Simulation summary

- CsCl-type TiZn: GGA-PBEsol bulk modulus B 127 GPa
- Ti2NbCo8Cu [Pmm2]: MACE-MPA-0 (machine-learned potential) bulk modulus B 200 GPa
- rhombohedral Mg2Cd2SeTe3 [R3m]: GGA-PBE bulk modulus B 37 GPa
- TiO2 [P42/mnm], on the lattice of SnO2: GGA-PBE bulk modulus B 74 GPa; vs experimental value: unstrained TiO2 (rutile, P42/mnm): bulk modulus = 217.1 GPa
- hexagonal ordered Ta0.5Nb0.5P [P-6m2]: PET-OMat-S (machine-learned potential) bulk modulus B 191 GPa
- BaK2S2 [P-3m1]: PBE+D3(BJ) bulk modulus B 28 GPa
- cubic MgZn4O8 [F-43m]: MACE-MPA-0 (machine-learned potential) bulk modulus B 67 GPa
- cubic LiIrIn2 [Fm-3m]: PET-MAD-S 1.6 (machine-learned potential) bulk modulus B 108 GPa